Computed values

W2SeTe3 in #164 | r2SCAN+rVV10 (remark: doubtful: it includes the strain energy of another functional's geometry) | energy per atom referenced to the P3m1-ordered phase with 7% unlike pairs 1.106 meV atom⁻¹